First-principles data

Q: What does HISS give for a (101) film of CdO (about 10 Å thick, with Mg for the outermost Cd)?
A: The computed energy gap is 2.97 eV.

Q: What does r2SCAN meta-GGA give for Ge at the Pb position (Ge_{Pb}) in tetragonal lead titanium oxide (P4mm) (1 of 8 replaced)?
A: The substitution energy E_sub is 0.83 eV.